{"compound": "Mn₄Nb₃ZrSi₄", "space_group": "Pm, no. 6", "system": "(101) surface plane", "method": "r2SCAN meta-GGA", "surface energy per unit area [J/m²]": 2.4}
{"compound": "BeNb₄Si", "space_group": "P4/mcc, no. 124", "system": "(332) surface plane", "method": "r2SCAN meta-GGA", "surface energy per unit area [J/m²]": 2.7}
{"compound": "Cu₂GeSb₂S₆", "space_group": "Cm, no. 8", "system": "(110) surface plane", "method": "r²SCAN+rVV10", "remark": "may be polar", "surface energy per unit area [J/m²]": 0.5}
{"compound": "niobium monophosphide", "space_group": "I4₁md, no. 109", "system": "(103) surface plane", "method": "r2SCAN meta-GGA", "surface energy per unit area [J/m²]": 2.3}
{"compound": "nitrogen(IV) oxide", "space_group": "R3̄, no. 148", "system": "(011̄8) surface plane", "method": "r²SCAN+rVV10", "remark": "perhaps lowered by a distortion", "surface energy per unit area [J/m²]": 0.1}
{"compound": "InMn₂AgTe₄", "space_group": "I4̄2m, no. 121", "system": "(102) surface plane", "method": "r²SCAN+rVV10", "surface energy per unit area [J/m²]": 0.5}
{"compound": "B₈O₃S₆", "space_group": "P321, no. 150", "system": "(011̄2) surface plane", "method": "r²SCAN+rVV10", "remark": "may be polar", "surface energy per unit area [J/m²]": 0.6}
{"compound": "HfSc₃H₈", "space_group": "R3̄m, no. 166", "system": "(101̄7) surface plane", "method": "r2SCAN meta-GGA", "surface energy per unit area [J/m²]": 1.3}
{"compound": "TeSe₂", "space_group": "C2, no. 5", "system": "(110) surface plane", "method": "r²SCAN+rVV10", "surface energy per unit area [J/m²]": 0.3}
{"compound": "In₂Pd₄Co₂Hf₂Sc₃Sb₃", "space_group": "I4̄m2, no. 119", "system": "(101) surface plane", "method": "r²SCAN+rVV10", "surface energy per unit area [J/m²]": 1.6}
{"compound": "SrMg(CO3)2", "space_group": "R-3", "system": "(01-12) surface", "method": "r2SCAN meta-GGA", "surface energy per unit area [J/m²]": 0.7}
{"compound": "TaBiCl₈", "space_group": "C2/c, no. 15", "system": "(130) surface plane", "method": "r²SCAN+rVV10", "remark": "perhaps lowered by a distortion", "surface energy per unit area [J/m²]": 0.1}
{"compound": "TcTi₂O₆", "space_group": "Pnnm, no. 58", "system": "(110) surface plane", "method": "r2SCAN meta-GGA", "surface energy per unit area [J/m²]": 1.2}
{"compound": "Li2NbO3", "space_group": "R-3c", "system": "(11-23) surface", "method": "r2SCAN meta-GGA", "surface energy per unit area [J/m²]": 0.9}
{"compound": "LiBiPo2", "space_group": "R-3m", "system": "(0001) surface", "method": "r²SCAN+rVV10", "surface energy per unit area [J/m²]": 0.3}
{"compound": "Ge", "space_group": "P21", "system": "(021) surface", "method": "r2SCAN meta-GGA", "surface energy per unit area [J/m²]": 0.9, "expt.": "Ge (Fd-3m): surface energy 1.06 J/m² ({111} implied)"}
{"compound": "RbAu", "space_group": "P63/mmc", "system": "(10-10) surface", "method": "r2SCAN meta-GGA", "surface energy per unit area [J/m²]": 0.2}
{"compound": "Na2OsVO6", "space_group": "C2/m", "system": "(11-1) surface", "method": "r2SCAN meta-GGA", "surface energy per unit area [J/m²]": 1.0}
{"compound": "CdSrI₄", "space_group": "Cmcm, no. 63", "system": "(100) surface plane", "method": "r2SCAN meta-GGA", "surface energy per unit area [J/m²]": 0.1}
{"compound": "Mo₆AlNiMg₃N₁₂", "space_group": "P312, no. 149", "system": "(0001) surface plane", "method": "r2SCAN meta-GGA", "surface energy per unit area [J/m²]": 2.1}
{"compound": "lautite (CuAsS)", "system": "(301) surface plane", "method": "r2SCAN meta-GGA", "surface energy per unit area [J/m²]": 0.4}
{"compound": "Zr3NbMo4N8", "space_group": "Pm", "system": "(104) surface", "method": "r2SCAN meta-GGA", "surface energy per unit area [J/m²]": 2.1}
{"compound": "Fe4Rh3Pd", "space_group": "P4/mmm", "system": "(301) surface", "method": "r2SCAN meta-GGA", "surface energy per unit area [J/m²]": 2.0}
{"compound": "Sn₃Zn₁₁Ge₄Sb₂Te₁₀", "space_group": "I4̄m2, no. 119", "system": "(103) surface plane", "method": "r²SCAN+rVV10", "surface energy per unit area [J/m²]": 0.6}
{"compound": "MnWB", "space_group": "Fmmm, no. 69", "system": "(101) surface plane", "method": "r2SCAN meta-GGA", "surface energy per unit area [J/m²]": 2.8}
{"compound": "TcTi₂Mn₃O₉", "space_group": "P3c1, no. 158", "system": "(112̄6) surface plane", "method": "r²SCAN+U", "remark": "may be polar", "surface energy per unit area [J/m²]": 1.4}
{"compound": "Li3In3Sn5", "space_group": "P-42m", "system": "(211) surface", "method": "r²SCAN+rVV10", "surface energy per unit area [J/m²]": 0.7}
{"compound": "AlMn₂NbC₂", "space_group": "P6₃/mmc, no. 194", "system": "(101̄0) surface plane", "method": "DFT (PBEsol)", "surface energy per unit area [J/m²]": 2.1}
{"compound": "Sn₄GaSb", "space_group": "P6₃mc, no. 186", "system": "(112̄2) surface plane", "method": "r²SCAN+rVV10", "surface energy per unit area [J/m²]": 0.7}
{"compound": "BaCa2MnPHF4", "space_group": "R3m", "system": "(0001) surface", "method": "r2SCAN meta-GGA", "remark": "may be polar", "surface energy per unit area [J/m²]": 1.2}
{"compound": "AlPt₅Li₂", "space_group": "Pbam, no. 55", "system": "(031) surface plane", "method": "r2SCAN meta-GGA", "surface energy per unit area [J/m²]": 1.7}
{"compound": "TaOI2Br", "space_group": "Cm", "system": "(201) surface", "method": "r²SCAN+rVV10", "surface energy per unit area [J/m²]": 0.2}